{"formula": "amorphous Zn46Ga35Sn19 oxide", "xc": "r2SCAN+rVV10", "remark": "a learned potential made the glass", "mean Born charge (Ga) [e]": 2.93, "mean Born charge (O) [e]": -2.03, "mean Born charge (Sn) [e]": 3.96, "mean Born charge (Zn) [e]": 2.14}
{"formula": "amorphous 61Al2O3-39B2O3 (mol%)", "xc": "r2SCAN+rVV10", "remark": "a learned potential made the glass", "mean Born charge (Al) [e]": 2.76, "mean Born charge (B) [e]": 2.19, "mean Born charge (O) [e]": -1.69}
{"formula": "amorphous 38.9In2O3-33.3MgO-27.8SiO2 (mol%)", "xc": "r2SCAN+rVV10", "remark": "a learned potential made the glass", "mean Born charge (In) [e]": 3.16, "mean Born charge (Mg) [e]": 2.11, "mean Born charge (O) [e]": -1.97, "mean Born charge (Si) [e]": 3.18}
{"formula": "amorphous 61ZrO2-39SiO2 (mol%)", "xc": "r2SCAN+rVV10", "remark": "a learned potential made the glass", "mean Born charge (O) [e]": -2.20, "mean Born charge (Si) [e]": 3.57, "mean Born charge (Zr) [e]": 4.92}
{"formula": "amorphous 39.3Al2O3-57.1SiO2-3.6B2O3 (mol%)", "xc": "r2SCAN+rVV10", "remark": "a learned potential made the glass", "mean Born charge (Al) [e]": 2.72, "mean Born charge (B) [e]": 2.15, "mean Born charge (O) [e]": -1.69, "mean Born charge (Si) [e]": 3.19}
{"formula": "amorphous 53.8La2O3-46.2HfO2 (mol%)", "xc": "r2SCAN+rVV10", "remark": "a learned potential made the glass", "mean Born charge (Hf) [e]": 4.74, "mean Born charge (La) [e]": 4.12, "mean Born charge (O) [e]": -2.61}
{"formula": "amorphous 95.3ZrO2-4.7Y2O3 (mol%)", "xc": "r2SCAN+rVV10", "remark": "a learned potential made the glass", "mean Born charge (O) [e]": -2.59, "mean Born charge (Y) [e]": 3.99, "mean Born charge (Zr) [e]": 5.17}
{"formula": "amorphous Ge17Se55S28", "xc": "r2SCAN+rVV10", "remark": "a learned potential made the glass", "mean Born charge (Ge) [e]": 2.42, "mean Born charge (S) [e]": -0.87, "mean Born charge (Se) [e]": -0.30}
{"formula": "a-In17Ge15Se68", "xc": "r2SCAN+rVV10", "remark": "a learned potential made the glass", "mean Born charge (Ge) [e]": 2.53, "mean Born charge (In) [e]": 2.90, "mean Born charge (Se) [e]": -1.28}
{"formula": "amorphous 69.1HfO2-14.4SiO2-13.4BaO-3.1Al2O3 (mol%)", "xc": "r2SCAN+rVV10", "remark": "a learned potential made the glass", "mean Born charge (Al) [e]": 2.89, "mean Born charge (Ba) [e]": 2.82, "mean Born charge (Hf) [e]": 4.75, "mean Born charge (O) [e]": -2.28, "mean Born charge (Si) [e]": 3.44}
{"formula": "amorphous 67.5SiO2-15.1B2O3-12GeO2-5.4Li2O (mol%)", "xc": "r2SCAN+rVV10", "remark": "a learned potential made the glass", "mean Born charge (B) [e]": 2.21, "mean Born charge (Ge) [e]": 3.21, "mean Born charge (Li) [e]": 1.05, "mean Born charge (O) [e]": -1.60, "mean Born charge (Si) [e]": 3.22}
{"formula": "amorphous Sn72In28 oxide", "xc": "r2SCAN+rVV10", "remark": "a learned potential made the glass", "mean Born charge (In) [e]": 3.39, "mean Born charge (O) [e]": -2.10, "mean Born charge (Sn) [e]": 4.11}